First-principles data

We ran HSE06 on C on O's site next to Ga on Zr's site in monoclinic ZrO2 in P21/c (charge +2, spin 1/2, on the O site with 3 Zr at a mean 2.09 Å, about C1 symmetry, nucleus: Zr with 7 O at 2.05 to 2.28 Å, 3.11 Å from the atom with the most spin) and found that its ⁹¹Zr quadrupole coupling constant CQ is -21.1 MHz, its quadrupole asymmetry parameter is 0.51, its net spin within the atom's Voronoi cell is 0.006 electrons, its integrated s spin density inside the atomic PAW sphere is 0.002 electrons, its spin-up minus spin-down p occupation in the atom's PAW sphere is 0.001 electrons and its integrated d spin density inside the atomic PAW sphere is 0.005 electrons.